{"formula": "intermetallic Ta2Co3Ni", "sg": "R-3m, #166", "xc": "r²SCAN", "remark": "doubtful: the cell and its end members may not have kept one structure", "energy of mixing ΔE_mix (reference states: TaCo2 and TaNi2, both in space group Fd-3m) [meV/atom]": 37.86}
{"formula": "TaCoNi", "sg": "Imma", "xc": "revTPSS", "remark": "doubtful: the cell and its end members may not have kept one structure", "energy of mixing ΔE_mix (reference states: TaCo2 and TaNi2, both in space group Fd-3m) [meV/atom]": -8.738}
{"formula": "intermetallic Ta2CoNi3", "sg": "R-3m, #166", "xc": "DFT-LDA", "remark": "doubtful: it includes the strain energy of another functional's geometry", "energy of mixing ΔE_mix (reference states: TaCo2 and TaNi2, both in space group Fd-3m) [meV/atom]": -15.29}